Simulation summary

When monoclinic scandium silver selenide (ScAgSe2) (P2/m) is calculated with DFT (LDA), the effective mass of electrons is 0.69 m_0.
When orthorhombic ordered In0.75Ga0.25P0.75Sb0.25 (Pmm2) is calculated with DFT-HSE06, the effective mass of electrons is 0.07 m_0.